Compound, Space group, Case, Theory, Remark, Result
Ga3In3S3TeSe2, No. 157, -, DFT (LDA), doubtful: the gap is so narrow that the bands may be inverted, harmonic mean of the directional hole effective masses 0.239 mₑ
Au3Pd, No. 139, -, LDA+SOC, -, mean density of states in a window of roughly ±0.2 eV centred on E_F 0.336 states/eV per atom
KMg4SbBi2, No. 123, "ε_[001] = +1.6%, uniaxial", LAK, -, average volume per atom 32.7 A^3/atom
CdSc2ZrO, P4/mmm, on the lattice of MgSc2ZrO, HISS, -, calculated bandgap 0.00 eV
mercuric molybdate (HgMoO4), No. 15, "+2.4% (100) biaxial strain, out-of-plane dimension fixed", DD-RSH-CAM, -, calculated bandgap 4.61 eV
AgRu, No. 221, -, DFT (r2SCAN), without LO-TO splitting, highest-frequency Γ mode without LO–TO splitting 221 cm-1
ordered In0.4Ga0.6P0.8Sb0.2, No. 160, "+1.6% (0001) biaxial strain, out-of-plane dimension fixed", PET-MAD-S 1.6 (machine-learned potential), -, E_strained − E_unstrained 5.811 meV atom⁻¹; avg. in-plane stress (+ = tension) 2.331 GPa
NbLiTe2, No. 194, -, optB88-vdW, -, harmonic mean of the directional hole effective masses 0.864 mₑ